DFT results

* CoRh2O4 in Fd-3m, -0.75% biaxial strain in the (001) plane: PET-OMat-S (machine-learned potential) strain energy 0.741 meV per atom, average in-plane stress (tensile positive) -1.412 GPa
* Ti₃Zr₂N₅ in I4/mmm, biaxially strained by +0.75% in the (001) plane: DFT (PBEsol) a 3.115 Å, c-axis lattice parameter 21.76 Å, ρ_calc 6.232 g/cm³, mean nearest-neighbour distance 2.134 Å, shortest Zr–X distance (X in the first shell) 2.202 Å, longest Zr–X distance (X = first-shell neighbor) 2.217 Å
* K2TaNbO6 in R3m, -2.25% biaxial strain in the (0001) plane: DFT (PBE) calculated lowest direct band-gap energy E_dir 1.891 eV
* Si₅C₄Ge in R3m: PET-OMat-S (machine-learned potential) (remark: without LO-TO splitting) ω_max(Γ) 864 cm⁻¹